a calculation of masses (PBEsol's bands fitted to HSE06's, without spin-orbit coupling) predicts that zirconium trisulfide [P21/m] has a HSE06 Fermi surface complexity factor for electrons of 2.8, a density of states effective mass for electrons mde with the HSE06 hybrid functional of 1.48 mₑ, a HSE06 electron effective mass along the lightest direction of 0.33 mₑ, a HSE06 electron effective mass along the heaviest direction of 10.42 mₑ, a smallest HSE06 direct gap between the first and second conduction bands near the band edge of 0.50 eV and an assured HSE06 conduction-band complexity factor of 2.8.

hybrid DFT (HSE06) gives Cd2CaP2 [P-3m1] a HSE06 Fermi surface complexity factor for electrons of 0.9, a density of states effective mass for electrons mde with the HSE06 hybrid functional of 0.14 mₑ, a HSE06 electron effective mass along the lightest direction of 0.14 mₑ, a HSE06 electron effective mass along the heaviest direction of 0.19 mₑ, a smallest HSE06 direct gap between the first and second conduction bands near the band edge of 0.19 eV and an assured HSE06 conduction-band complexity factor of 0.9.

a calculation of masses (PBEsol's bands fitted to HSE06's, without spin-orbit coupling) gives ThCa2P2Br2 [R-3m] a HSE06 Fermi surface complexity factor for electrons of 7.5, a density of states effective mass for electrons mde with the HSE06 hybrid functional of 2.51 mₑ, a HSE06 electron effective mass along the lightest direction of 0.45 mₑ, a HSE06 electron effective mass along the heaviest direction of 13.36 mₑ, a smallest HSE06 direct gap between the first and second conduction bands near the band edge of 1.66 eV and an assured HSE06 conduction-band complexity factor of 7.5.

a calculation of masses (PBEsol's bands fitted to HSE06's, with spin-orbit coupling) predicts that 2H-molybdenum sulfide selenide has a HSE06 Fermi surface complexity factor for electrons of 8.6, a density of states effective mass for electrons mde with the HSE06 hybrid functional of 3.00 mₑ, a HSE06 electron effective mass along the lightest direction of 0.55 mₑ, a HSE06 electron effective mass along the heaviest direction of 1.74 mₑ, a smallest HSE06 direct gap between the first and second conduction bands near the band edge of 0.02 eV and an assured HSE06 conduction-band complexity factor of 5.1.

a calculation of masses (PBEsol's bands fitted to HSE06's, without spin-orbit coupling) predicts that Cd2SrP2 [P-3m1] has a HSE06 Fermi surface complexity factor for electrons of 0.9, a density of states effective mass for electrons mde with the HSE06 hybrid functional of 0.13 mₑ, a HSE06 electron effective mass along the lightest direction of 0.13 mₑ, a HSE06 electron effective mass along the heaviest direction of 0.17 mₑ, a smallest HSE06 direct gap between the first and second conduction bands near the band edge of 0.15 eV and an assured HSE06 conduction-band complexity factor of 0.9.

a calculation of masses (PBEsol's bands fitted to HSE06's, without spin-orbit coupling) predicts that Mg2SrSb2 [P-3m1] has a HSE06 Fermi surface complexity factor for electrons of 6.3, a density of states effective mass for electrons mde with the HSE06 hybrid functional of 1.06 mₑ, a HSE06 electron effective mass along the lightest direction of 0.22 mₑ, a HSE06 electron effective mass along the heaviest direction of 1.29 mₑ, a smallest HSE06 direct gap between the first and second conduction bands near the band edge of 1.18 eV and an assured HSE06 conduction-band complexity factor of 6.3.